Computed values

* NaPbGaF6 (space group P312): r2SCAN field gradient Vzz (Na) 0.76 ×10²¹ V/m², field gradient's asymmetry (Na) 0.00, quadrupole coupling size (Na) 1.91 MHz, highest NQR line (Na) 0.954 MHz, field gradient Vzz (Pb) -2.74 ×10²¹ V/m², field gradient's asymmetry (Pb) 0.00